Computed values

BEEF-vdW gives CdSn5Te6 [C2/m] (+3% biaxial strain in the (001) plane) a volume of 34 Å³/atom.
mBEEF predicts that RbAg2TlSe2 [P-3m1] (P-3m1 order with 62% unlike pairs) (remark: doubtful: it includes the strain energy of another functional's geometry) has a total energy with respect to the P-3m1 configuration with 25% unlike-atom pairs of 6.094 meV/atom.
r2SCAN predicts that Li3SbS4 [I4/mmm] (at 3 GPa) has an a-axis lattice constant of 5.142 Å, a c lattice constant of 10.09 Å, a crystallographic density Dx of 3.372 g/cc, a mean nearest-neighbour distance of 2.481 Å, a shortest bond length from Li to its first coordination sphere of 2.522 Å and a largest Li–ligand distance in the first coordination shell of 2.647 Å.
r2SCAN+rVV10 gives 4Hb-TaS2 [P63/mmc] a density of states within about 0.4 eV of the Fermi energy of 0.503 states/eV per atom.
BEEF-vdW gives Lu2Co3NiSi4 [Ibam] (Ibam order with 25% unlike pairs) (remark: doubtful: it includes the strain energy of another functional's geometry) a formation energy of -0.8 eV/atom.
r2SCAN predicts that MoWCoAl6 [P2] has a volume of 14 Å³/atom.
r2SCANh predicts that CaAgBi [P63mc] (at 2 GPa) has a computed band gap of 0.4 eV.
PBEsol predicts that GeSiO4 [C2221] (+1% biaxial strain in the (010) plane) has a largest O–ligand distance in the first coordination shell of 1.743 Å and an ε⊥ (normal to the (010) plane) of -0.258 %.